Calculated properties

Calculations on the AgPdSr2(010) surface (P2_1/m, No. 11) (thickness t = 4.6 Å) with PBEsol yield a work function of 2.82 eV.
Calculations on a film with its surfaces parallel to the (100) planes of Co2IrHf2 (film thickness ~10 Å, plane indexed on the ordered lattice, Ni replacing the outermost Co atoms) with PBEsol yield a work function of 3.74 eV.
With r2SCAN, we obtain for the Zn5Ag4Hf(110) surface (P4/mmm, No. 123) (thickness t = 6.5 Å) a work function of 4.37 eV.
Calculations on the (001) surface of Pd4Au (Immm) (6.9 Å film) with optPBE-vdW yield a work function of 5.09 eV.
Calculations on the Ga2InBaGe(100) surface (C2, No. 5) (thickness t = 9.7 Å) with HSE06 yield a work function of 3.58 eV.
Calculations on the (11-20) surface of Zr2Ni3Sn2 (R3m) (4.3 Å film) with r2SCAN yield a work function of 4.08 eV.
With PBEsol, we obtain for the ZnCoMn2(110) surface (F-43m, No. 216) (thickness t = 4.0 Å) a work function of 4.21 eV.
With r2SCAN+rVV10, we obtain for the NiCaSi2(11-20) surface (P6_3/mmc, No. 194) (thickness t = 3.8 Å) a work function of 3.95 eV.
With HSE06, we obtain for a film with its surfaces parallel to the (110) planes of Ag2RhSr4 (film thickness ~13 Å, plane indexed on the ordered lattice, Ba replacing the outermost Sr atoms) a work function of 2.34 eV.
With PBEsol, we obtain for a film with its surfaces parallel to the (010) planes of Rh5V (about 11 Å thick, with iridium in place of the outermost rhodium) a work function of 5.24 eV.
Calculations on the Pd7Nb(100) surface (I4/mmm, No. 139) (thickness t = 7.8 Å) with r2SCAN+SOC yield a work function of 4.81 eV.
Calculations on the HfYSb(100) surface (P4/nmm, No. 129) (thickness t = 8.5 Å) with TM yield a work function of 3.79 eV.
Calculations on the (100) surface of LaNiSiN (P4/nmm) (9.5 Å film) with optB86b-vdW yield a work function of 3.29 eV.
Calculations on the La2CaAs2(100) surface (P4/mbm, No. 127) (thickness t = 8.0 Å) with r2SCAN yield a work function of 3.02 eV.
Calculations on the PtMo2Ti3(110) surface (P4/mmm, No. 123) (thickness t = 8.9 Å) with HSE06 yield a work function of 4.36 eV.
Calculations on the GaIrYLa(010) surface (Amm2, No. 38) (thickness t = 6.2 Å) with HISS yield a work function of 3.13 eV.